[TASK] an O vacancy near the interface of monoclinic ZrO2(001) on amorphous SiO2, 4.6 Å into the amorphous SiO2 from interface 2, at a site bonded to 2 Si (remark: one site in one model; a metastable level in HSE06; the same calculation in HSE06 missed its lab check): (+1/0) charge transition level above the VBM of monoclinic ZrO2 = 0.12 eV